K4TeO5 in P-1 / r2SCAN / mass per unit volume: 3.63 g cm⁻³ / energy relative to competing phases: 5 meV per atom / cohesive energy (E_coh): 3.58 eV/atom
Ca3ReN3 in #63 / r2SCAN / net magnetic moment μ: 0.0 Bohr magnetons per atom
ScMo2C2H in #71, (130) surface plane / PBEsol / work function: 3.7 eV
ZnAlSi6PS in Pmn21, temperature: 300, grain: 20 / Boltzmann equation in PET-MAD, on a structure that the potential relaxed and DFT didn't / off-diagonal share of the lattice thermal conductivity at 300 K in an MLIP-based BTE calculation: 1.19 % / 4-phonon scattering normalised by total scattering for heat-transporting modes at 300 K (phonon Boltzmann equation, MLFF): 7.1 % / phonon mean free path at which the normalized cumulative κ_L reaches 0.5 (BTE with an MLFF, T = 300 K): 136.4 nm / lattice thermal conductivity along the a axis at 300 K from the Boltzmann transport equation with a machine learning interatomic potential: 28.22 W/m·K / κ_L along b at 300 K (BTE, MLIP): 16.17 W/m·K / MLIP-based BTE lattice thermal conductivity along c at 300 K: 21.78 W/m·K